| compound | method | remark | E_m of the Ru–vacancy complex on Rh sites, ∥ [11̄0] [eV] | E_m of the Ru–vacancy complex on Rh sites, ∥ [114̄] [eV] | migration energy of the Ru interstitial or interstitialcy along [11̄0] [eV] | migration energy of the Ru interstitial or interstitialcy along [114̄] [eV] |
|---|---|---|---|---|---|---|
| Ru diffusion along the Σ9 (221)[1-10] symmetric tilt grain boundary in fcc Rh | GGA-PBEsol | the same calculation in r2SCAN missed its lab check | 1.01 | 1.01 | 1.04 | 1.42 |